DFT-PBE run on Co3 Fe2 Ni3 Pd1 (space group P31m, No. 157) (remark: doubtful: it includes the strain energy of another functional's geometry) finished: formation energy referenced to the P3m1 phases of FeCoNi and PdCoNi = -4.661 meV/atom